Crystal & System & Method & Remark & Activation energy E$_a$ referenced to the adsorbed state [eV] & Apparent activation energy relative to the separated reactants [eV] \\
\hline
α-cristobalite SiO2(101) with 4.9 single silanols per nm² & reaction O-H* + HfCl4 → O-HfCl3* + HCl, 1.63 nm² cell & rev-vdW-DF2//r²SCAN+rVV10 & r2SCAN+rVV10 missed its lab check on barriers; a higher saddle may lie on the way & 0.30 & -0.62 \\